DFT results

Sc2NO (C2/c), (001) surface, 6.7 Å film
functional: GGA-PBEsol
D(E) averaged from about 0.2 eV below to about 0.2 eV above E_F: 0.287 states/eV per atom

TiAgAl2 (I-4m2), (100) surface, 5.8 Å film
functional: r²SCAN
D(E) averaged from about 0.2 eV below to about 0.2 eV above E_F: 0.896 states/eV per atom

MgCuZn2Se4 (I-42m)
functional: LDA
D(E) averaged from about 0.2 eV below to about 0.2 eV above E_F: 0.604 states/eV per atom

Sc5ZrIn4 (101) (P4/mmm), 9.7 Å film
functional: r2SCAN+SOC
D(E) averaged from about 0.2 eV below to about 0.2 eV above E_F: 0.949 states/eV per atom

HfPdCuSi2 (I-4m2), (100) surface, 7.5 Å film
functional: v2-sregTM
D(E) averaged from about 0.2 eV below to about 0.2 eV above E_F: 0.395 states/eV per atom

Ru2ZnAl3 (P4/mmm)
functional: HSE
D(E) averaged from about 0.2 eV below to about 0.2 eV above E_F: 0.196 states/eV per atom

RuRh4 (10-11) (R-3m), 6.9 Å film
functional: HSE
D(E) averaged from about 0.2 eV below to about 0.2 eV above E_F: 0.886 states/eV per atom

PdNi2Si4 (R-3m), (10-11) surface, 12.6 Å film
functional: HSE
D(E) averaged from about 0.2 eV below to about 0.2 eV above E_F: 0.300 states/eV per atom